Within PBEsol, CdCsP₃O₆ (R3, rhombohedral) is found to have a static relative permittivity of 7.8. Within LDA, lithium hafnate (C2/m, monoclinic) ((001) in-plane biaxial strain of +3%, no out-of-plane cell relaxation) is found to have a static relative permittivity of 22.8.